Calculated properties

Within r²SCAN+D4, the (103) face of BiCu<sub>2</sub>SbSe<sub>4</sub> [#31] is found to have a surface energy of 0.42 J/m2.
The (012) surface of CuHgTeI [Pmma] was studied in r²SCAN+rVV10, where its surface energy equals 0.31 J/m2.
Within r2SCAN, the (10-11) surface of CsCuTe [R-3] is found to have a surface energy of 0.16 J/m2.
Within r2SCAN, the (102) surface of Ca2CO4 [Pnma] is found to have a surface energy of 0.77 J/m2.
Within r2SCAN, the (101) face of Mn<sub>2</sub>Os<sub>3</sub>Si [#139] is found to have a surface energy of 2.92 J/m2.
Within r²SCAN+rVV10, the (001) face of CdGa<sub>2</sub>SiAs<sub>4</sub> [#121] is found to have a surface energy of 0.95 J/m2.
Within r2SCAN, the (101) face of Y<sub>2</sub>ThSiON<sub>4</sub> [#42] is found to have a surface energy of 1.65 J/m2.
Within r2SCAN, the (211) face of Y<sub>7</sub>Ga<sub>16</sub>Sb [#38] is found to have a surface energy of 0.93 J/m2.
Within r2SCAN, the (101) surface of GdAl [Pbcm] is found to have a surface energy of 1.20 J/m2.
The (101) surface of Ti4Ni5Sb5 [I-4] (no spin) was studied in r2SCAN, where its surface energy equals 1.52 J/m2.
The (331) face of Cu<sub>4</sub>In<sub>4</sub>PTe<sub>7</sub> [#216] was studied in r2SCAN, where its surface energy equals 0.44 J/m2.
The (0001) face of Co<sub>2</sub>Al<sub>3</sub>Te<sub>8</sub> [#164] (no spin) was studied in r²SCAN+rVV10, where its surface energy equals 0.14 J/m2.